Calculated properties

compound  space group  system  functional  remark  result
NbAl3  I4/mmm  cleavage on the (101) plane, D022 structure, with a stepped cut in a cell of 5.07 × 7.42 Å at 73°  r2SCAN  not checked against measurements; r2SCAN probably overstates the clean faces' magnetism  relaxed work of separation (both faces together, for the lowest structure found in r2SCAN) 4.18 J/m²
alpha-Al2O3  R-3c, No. 167  Hf on the Al site next to an O vacancy, charge 0, spin 1/2, about C1 symmetry, nucleus: Al with 5 O at 1.88 to 2.02 Å, 2.91 Å from the atom with the most spin  HSE06  the isotropic part lacks core polarization  principal ²⁷Al hyperfine value (smallest in size) 164 MHz; principal ²⁷Al hyperfine value (middle in size) 166 MHz; principal ²⁷Al hyperfine value (largest in size) 195 MHz
diamond (C)  -  substitutional Be, charge +1, 3 unpaired electrons, no free-carrier scattering  HSE06 (partly with r2SCAN force constants) + T-matrix and Boltzmann transport  the same calculation in r2SCAN missed its lab check on dopants that give free carriers; leaves out scattering by the defect's spin or reorientation; from a small supercell, whose images affect the defect strongly  lattice thermal conductivity at 300 K (1e17 defects/cm³) 2600 W/(m K); lattice thermal conductivity at 300 K (1e18 defects/cm³) 2510 W/(m K); lattice thermal conductivity at 300 K (1e19 defects/cm³) 1960 W/(m K); lattice thermal conductivity at 300 K (1e20 defects/cm³) 978 W/(m K); lattice thermal conductivity at 300 K (1e21 defects/cm³) 385 W/(m K)
MgZn3Se4  P-43m  interstitial Mo, an ordered alloy  r2SCAN  this charge state isn't settled  distance from the Mo atom to its nearest neighbour, Zn (charge 0) 2.59 Å